First-principles data

In5Bi2Te [I4/mcm], start: r²SCAN by G0W0 from r2SCAN -> G0W0 quasiparticle lifetime of electrons 2 eV above the Fermi level 12.6 fs, single-shot GW inelastic MFP of excited electrons at 2 eV 8.5 nm, G0W0 quasiparticle lifetime of holes 2 eV below the Fermi level 5.6 fs, inelastic scattering length of holes at 2 eV in the G0W0 approximation 3.4 nm, single-shot GW inelastic MFP of excited electrons at 5 eV 1.4 nm
Sc<sub>3</sub>MoO<sub>6</sub> [#206], temperature: 300 by Boltzmann equation in r2SCAN (remark: without scattering by spins) -> directionally averaged lattice contribution to the thermal conductivity at 300 K (DFT, r2SCAN) 13.01 W/(m K), r2SCAN BTE phonon thermal conductivity κ<sub>ph</sub> in the direction of poorest heat conduction at 300 K 13.01 W/(m K), lattice thermal conductivity anisotropy ratio κ<sub>max</sub>/κ<sub>min</sub> at 300 K (BTE, r2SCAN) 1.00
AgZn<sub>2</sub>InTe<sub>4</sub> [#121] by r2SCAN+rVV10 -> cell volume per atom 31 Å3/atom
Ba<sub>4</sub>O<sub>3</sub> [#166] by r2SCAN+rVV10 -> E<sub>f</sub> -2.4 eV atom⁻¹